According to r2SCAN molecular dynamics, one impact of a neutral 50 eV Ar atom on hydroxylated monoclinic HfO2(-111), with 2.3 terminal OH and 2.3 bridging OH per nm², after 4.6 exchanges per nm² of OH for F (incident along the normal, aimed at a point 0.1 Å from the highest Hf atom, on a line that passes 1.88 Å from F 0.6 Å above the top and 0.10 Å from Hf 0.4 Å below the top, slab at 0 K, depths below the host's highest atom, negative above it) (remark: the pseudopotentials make the closest collision's repulsion too high; one trajectory, not a mean) has a depth of the impinging particle after 0.8 fs of simulation time of -4.02 Å, a depth of the impinging particle after 5 fs of simulation time of -3.37 Å, a depth of the impinging particle after 9.2 fs of simulation time of -2.72 Å, a depth of the impinging particle after 13.4 fs of simulation time of -2.07 Å, a depth of the impinging particle after 17.7 fs of simulation time of -1.43 Å and a depth of the impinging particle after 22.7 fs of simulation time of -0.93 Å. According to r2SCAN+rVV10//rev-vdW-DF2, the reaction Al(N(CH3)2)* → Al* + N(CH3)2* on Al/Rh-terminated RhAl(110) precovered with 4.0 Cl per nm² (1.01 nm² cell) (remark: the same calculation in rev-vdW-DF2 missed its lab check on clean surfaces' barriers; the layer rearranges into a higher form than its reference, and a lower one may exist; an adsorbed state may be short-lived; the barrier may be too high, as the path starts above the reactants' lowest state) has a reverse activation barrier from the separately adsorbed products of 0.32 eV. At the r2SCAN+rVV10 level, the etch step *Co + *F → CoF(g) (the Co is an adatom, and takes F from the terrace) on Co(0001) with a terrace F coverage of 1.2 nm⁻² (0.84 nm² supercell) (remark: not checked against measurements) shows an energy barrier referenced to an intermediate of 0.32 eV and a barrier for the reverse step, starting from the adsorbed products of 0.27 eV. At the PBEsol + non-self-consistent spin-orbit coupling on rescaled r2SCAN geometries level, a free-standing (01$\bar{1}$1) slab, 0.7 nm thick, of trigonal Ta$_{2}$N (#164) ([2$\bar{1}$$\bar{1}$0] transport at 300 K, 9 atomic layers, two Ta-terminated surfaces with an as-cut outer Ta–N interlayer distance of 0.18 Å) (remark: not checked against measurements) shows a G$_{ball}$/W (ΔE$_{F}$ = -0.2 eV) of 3.82 G₀/nm, a G$_{ball}$/W (ΔE$_{F}$ = -0.1 eV) of 4.06 G₀/nm, a G$_{ball}$/W (ΔE$_{F}$ = +0.1 eV) of 3.69 G₀/nm and a G$_{ball}$/W (ΔE$_{F}$ = +0.2 eV) of 3.46 G₀/nm. According to r2SCAN+rVV10, the reaction Si-C + CH3OH → Si-OCH3 + H-C of one molecule with one Si-C bond in H-containing amorphous SiOCN (11 at.% H, simulated as Si$_{40}$O$_{40}$N$_{18}$C$_{10}$H$_{14}$) (at one 1.98 Å Si–C bond chosen for both a low-energy transition state and a low-energy product, with the attacked Si bonded to 2 O, 1 N and 1 C and the leaving C bonded to 2 H and 2 Si at 97°, 109° and 140° to the bond) (remark: barely checked against measurements; the glass is a bond-switching model; probably about 0.2 eV too low, to judge by coupled cluster on molecules) has an energy of the activated complex relative to the free gas and the bare glass of 0.37 eV and a ΔE‡ relative to the molecule's lowest minimum beside the bond of 0.11 eV. According to RPBE//rev-vdW-DF2, C2H5 adsorbed on Ru(0001) precovered with 1.3 PhEt per nm² (1.59 nm² cell, PhEt: ethylbenzene) (remark: the same calculation in rev-vdW-DF2 missed its lab check on clean surfaces; the clean surface's cell may differ in width) has an adsorption energy difference from the bare surface (positive if weaker) of 0.26 eV. At the r2SCAN ΔSCF on HSE06 geometries level, an O atom (bonded to 1 H at 0.98 Å and 2 Zr at 2.21 to 2.31 Å; bonded to the added H; 5.4 Å into the amorphous ZrO2 from the interface) at interstitial H (charge +1; 5.1 Å into the amorphous ZrO2 from the interface) in a stack of amorphous ZrO$_{2}$/amorphous Al$_{2}$O$_{3}$ heterostructure (remark: atoms' shifts narrowly missed their lab check; one small model of the interface; includes a wider rearrangement of the stack) shows an O 1s core-level shift (CLS) referenced to the same atom in the defect-free cell of 1.69 eV. According to binary-encounter-Bethe (BEB) theory on Hartree-Fock orbitals with an ωB97M-V threshold, gaseous Mg(SiMe3)2 (name: bis(trimethylsilyl)magnesium) (remark: not checked against measurements) has a total electron ionization cross section at 50 eV of 27.7 Å², a total electron ionization cross section at 70 eV of 28.4 Å², a total electron ionization cross section at 100 eV of 26.7 Å², a total electron ionization cross section at 200 eV of 20.3 Å², a total electron ionization cross section at 500 eV of 11.5 Å² and a total electron ionization cross section at 1000 eV of 6.86 Å². At the DFT-r2SCAN level, an extra Mg atom in amorphous Zn2SiO4 (charge +2, mean over cells) (remark: not checked against measurements; a learned potential made the glass) shows a ΔE‡ for 10 Å migration from the lowest-energy site of 2.00 eV. At the DFT-r2SCAN level, boron diffusing interstitially in cubic V (#229) (remark: this method missed its lab check on diffusivities; run without spin, though r2SCAN would give the crystal moments) shows a migration energy for three-dimensional diffusion excluding zero-point energy of 0.55 eV and a migration energy for three-dimensional diffusion including zero-point energy of 0.51 eV. At the optB88-vdW on rev-vdW-DF2 geometries level, an ordered monolayer of the sulfonic acid C12H26O3S (R-SO3H → RSO3* + ½ H2, R = dodecyl) on bare Al(111) substrate (4.15 molecules per square nanometre, with 2 in the computational cell) (remark: this kind of calculation missed its lab check; such changes were mostly too negative; noisy by about 0.05 eV; a thicker slab binds a little more weakly) shows a ΔΦ of -1.04 eV. According to DFT-PBEsol, rs-CaO (16-f.u. supercell, 2 Ca replaced with Mg) (disorder modeled by one quasirandom supercell at zero stress) (remark: not checked against measurements) has an energy difference from 0.875 B1 CaO + 0.125 B1 MgO of 75.4 meV per formula unit. According to r2SCAN+rVV10, the band of the O-H stretch of weakly hydrogen-bonded OH bonded to two La (one mode per cell) at the reacting site before the step O-H* + HfCl4 → O-HfCl3* + HCl on hexagonal La$_{2}$O$_{3}$(0001) hydroxylated to 10.0 OH groups per nm² (1.2 nm² surface cell) (remark: not checked against measurements; one of several forms of this termination) has an out-of-plane IR intensity per cell of 0.1 km/mol. According to optB88-vdW//rev-vdW-DF2, AlHF$_{2}$ on Pt(111) (remark: the same calculation in rev-vdW-DF2 missed its lab check on binding energies) has an adsorption Gibbs free energy ΔG$_{ads}$(T, p) at T = 200 °C and p = 10 Pa, harmonic approximation of 0.19 eV, an adsorption Gibbs free energy ΔG$_{ads}$(T, p) at T = 300 °C and p = 10 Pa, harmonic approximation of 0.42 eV and an adsorption Gibbs free energy ΔG$_{ads}$(T, p) at T = 400 °C and p = 10 Pa, harmonic approximation of 0.65 eV. According to optB88-vdW//rev-vdW-DF2, the reaction Zr(CH3NCH2)* → Zr* + CH3NCH2* on Al-terminated D023-ZrAl3(110) (remark: the same calculation in rev-vdW-DF2 missed its lab check) has an energy barrier for the surface reaction from the adsorbed initial state of 1.14 eV. According to r2SCAN+rVV10//rev-vdW-DF2, Rh(cyclo[C(CHCH3)CHCHCHCH])(cod) adsorbed on Rh(211) (cod: 1,5-cyclooctadiene) (remark: the same calculation in rev-vdW-DF2 missed its lab check; a bond is so stretched that an adsorbate may be little more than its pieces; an adsorbate's ring lies on the surface, and has nearly left its metal; some starts fell apart, so it may be short-lived; the slab's lower magnetic state isn't used) has a ΔE$_{f}$ (vs. Rh(s), CH$_{4}$(g), H$_{2}$(g)) of 12.33 eV. At the r2SCAN with half a core hole level, an O atom (of a hydroxyl; neighbours Zn at 1.90 Å (which has 4 O), Zn at 2.06 Å (4 O), In at 2.32 Å (6 O); H at 1.008 Å; 1.01 Å from the defect) at interstitial H (charge +1; as a hydroxyl; nearest metals Zn at 2.4 Å, Zn at 2.6 Å, Zn at 2.8 Å, Ga at 2.9 Å and In at 3.0 Å) in amorphous InGaZnO_x (In/Ga/Zn molar ratio 1/1/2) (remark: such values missed their lab check; a learned potential made the glass; includes a lasting rearrangement of the glass) shows a defect-induced shift of the same atom's O K-edge onset of 2.34 eV and an O K-edge absorption centroid shift relative to the same atom without the defect of 1.51 eV. According to DFT-HSE06, V_Ga near the interface of SiO$_{2}$ on the polar faces of GaN (3.3 Å into GaN from interface 1, Ga-face (0001) GaN against SiO$_{2}$, site bonded to 4 N, E$_{F}$ at the GaN VBM, μ_Ga from α-Ga) (remark: one site in one model; a hybrid's energy for a metal is a doubtful reference; not checked against measurements) has a defect formation energy in charge state 0 of 7.43 eV and a defect formation energy in charge state -1 of 8.53 eV. At the LAK on r2SCAN geometries level, a Ga atom (with a share of the trapped electrons; neighbours O at 1.89, 1.90 and 1.90 Å; nearest metal Ga at 2.44 Å; 3.6 Å from the defect) at interstitial H (charge -1; as a hydroxyl; nearest metals Ga at 2.4 Å, Ga at 2.5 Å, Ga at 2.6 Å, Ga at 2.6 Å and Ga at 2.9 Å) in amorphous Ga$_{2}$O$_{3}$ (remark: such values missed their lab check; a learned potential made the glass; metals trap two of the electrons; includes a lasting rearrangement of the glass) shows a C_Q(⁷¹Ga) of -28.9 MHz and a quadrupole asymmetry parameter η of 0.36. According to r2SCAN+rVV10, a S adatom on Hf(0001) (remark: not checked against measurements; the slab's magnetism may be an artefact) has an energy of adsorption from the free atom (negative for stable adsorption) of -7.001 eV. According to HISS, the F-decorated V_O near the interface of SiO$_{2}$ on the polar faces of 4H-polytype SiC (5.0 Å into a-SiO$_{2}$ from interface 1, SiO$_{2}$/4H-SiC(0001) (Si face)) (remark: one site in one model; shallow levels aren't counted) has an equilibrium charge state for E$_{F}$ = E$_{VBM}$ of 4H-SiC of 1 e and a stable charge state at the CBM of 4H-SiC of 0.00 e. According to DFT-r2SCAN, zinc blende AlN co-doped with 12.5% Zn and 4.17% W on the cation sites (zero pressure, one Al$_{40}$Zn$_{6}$W$_{2}$N$_{48}$ SQS) (remark: not checked against measurements) has an energy above the wurtzite phase of 27.5 meV per formula unit. According to HISS, the oxygen vacancy with an added nitrogen atom near the interface of amorphous SiO$_{2}$ deposited on β-Ga$_{2}$O$_{3}$($\bar{2}$01) (β-Ga$_{2}$O$_{3}$, d = 1.0 Å from interface 1) (remark: one site in one model; includes a wider rearrangement of the stack; not checked against measurements) has an energy released on binding a free N atom, with the defect in charge state +2 both before and after of 1.60 eV and an energy released on binding a free N atom, with the defect in charge state +1 both before and after of 3.90 eV. According to r2SCAN+rVV10, Mg-doped polar orthorhombic Hf$_{0.5}$Zr$_{0.5}$O$_{2}$ (Pca2₁) with Mg on 3.12% of cation sites and charge-compensating vacancies on 1.56% of O sites ((001) film with ε$_{xx}$ = ε$_{yy}$ = +1% in the film plane, one Zr$_{16}$Hf$_{15}$MgO$_{63}$ SQS supercell, homogeneous reversal via space group Pbcm, O atoms traversing the cation planes) (remark: not checked against measurements) has a polarisation switching barrier of 147.5 meV per formula unit, an end-point energy difference of the switching path (final minus initial) at fixed dopant arrangement of 0.6 meV per formula unit and a P$_{s}$ along c (ΔP/2) of 67.4 μC cm⁻². According to r2SCAN+rVV10, the band of the antisymmetric deformation of CH3 bonded to Si (2 modes per cell) at the reacting site before the step SiH2CH3* → SiH* + CH4(g) (at two bonded surface atoms (Si-SiH2CH3 and Si-H)) on otherwise H-terminated Si(110) (1.3 nm² surface cell) (remark: not checked against measurements) has an out-of-plane IR intensity per cell of 0.8 km/mol. At the r2SCAN+rVV10 level, a (0001) slab in vacuum with 6 cation layers cleaved from bulk wurtzite GaN (space group P6_3mc) (2×2 slab, positive and negative faces covered with OH⁻ and H⁺, respectively, at 3 per 35 Å² each) (remark: not checked against measurements; sensitive to the arrangement of H) shows a vacuum level on the side the polarization points toward minus that on the opposite side of 0.86 eV. According to r2SCAN+rVV10, Ir(111)-supported Ni6 cluster (lowest-energy flat-lying configuration) has a shortest Ni-Ni bond length in the cluster of 2.45 Å, a min. distance to a surface iridium atom of 2.43 Å, an overall charge state of the cluster from Bader charge analysis of 1.21 e, a Hirshfeld-partitioned net spin moment on the supported cluster of 5.4 μB and a cluster–support adhesion energy, E$_{adh}$ (gas-phase cluster fixed in the adsorbed geometry as reference, positive for binding) of 14.70 eV. At the ωB97M-V/SMD//B3LYP-D4 level, the earliest transition state on the aqueous ClO⁻ oxidation path of the Si-Si bond of the silicon cluster SiH(OH)$_{2}$-SiH$_{3}$ (3 further explicit waters, etchant at 1 mol/L, multistep oxidation; at this point: Si-O forms) shows a Si–Si(leaving group) Wiberg bond index of 0.92, an IAO partial charge of the central Si of 1.25 e, an IAO charge on the leaving Si of 0.29 e and a Si-O WBO (bond being formed) of 0.07. At the TASK on r2SCAN+rVV10 geometries level, a short-circuited metal-insulator-metal stack (metal: Mo(110), insulator: wurtzite Al$_{0.67}$Sc$_{0.33}$N(0001)) (8 cation planes thick, ordered alloy with zigzag chains of the rarer cation, bcc Mo strained to fit the film, abrupt single-domain model, with Nb in place of the metal of the electrode's first plane at its top interface, at the bottom electrode) (remark: the same calculation in r2SCAN+rVV10 missed its lab check; includes any change in the interface's bonding) shows a change in electron barrier height on polarisation reversal (pointing away from the electrode minus towards it) of -0.43 eV. At the HSE06 + transition-state theory with r2SCAN prefactors level, an H-occupied O vacancy in amorphous In-Ga oxide with In:Ga = 1:1 (site-averaged) (remark: a learned potential made the glass; not checked against measurements; in r2SCAN it would probably ionise first at some sites; leaves out hops that are too fast for the theory, which lowers the mean) shows a log10 k$_{hop}$(400 °C) in s⁻¹, minimum-E$_{a}$ H migration between metal cations, defect charge +1 of 1.5. According to LAK with a full core hole on r2SCAN geometries, an O atom (neighbours Ga at 1.78 Å (which has 4 O), In at 1.98 Å (4 O); 3.89 Å from the defect) at an O vacancy (charge +2; the missing O was bonded to 3 In and 1 Zn; nearest metals In at 2.2 Å, In at 2.4 Å, In at 2.8 Å, In at 3.3 Å and Zn at 3.5 Å) in a-InGaZnO$_{4}$ (low density, 5.53 g/cc) (remark: such values missed their lab check; a learned potential made the glass; includes a lasting rearrangement of the glass) has a defect-induced shift of the same atom's O K-edge onset of -1.31 eV and an O K-edge absorption centroid shift relative to the same atom without the defect of -0.06 eV. According to harmonic transition-state theory on r2SCAN+rVV10//rev-vdW-DF2, CH$_{2}$NHC(a) → CHNHC(a) + H(a) on CoSi$_{2}$(110)-Co/Si (remark: the same calculation in rev-vdW-DF2 missed its lab check on barriers) has a log10 k$_{f}$(200 °C) in s⁻¹ of 9.5, a log10 k$_{f}$(300 °C) in s⁻¹ of 10.1, a log10 k$_{f}$(400 °C) in s⁻¹ of 10.6 and a log10 k$_{b}$ (s⁻¹ per site, unit coverages) at 300 °C of 8.3.